PBEsol on HSE06 geometries gives the Mg_Ga-V_As associate in GaAs (gallium(III) arsenide) (charge +1, spin 1/2, about C3v symmetry, nucleus: As with 4 Ga at 2.43 to 2.49 Å, 2.43 Å from the atom with the most spin, mean of 3 alike) (remark: this charge is never the stable one; not fully relaxed) a quadrupole coupling constant e²qQ/h of ⁷⁵As of 34.0 MHz and a spin-up minus spin-down electron count in the atom's Voronoi cell of 0.017 electrons.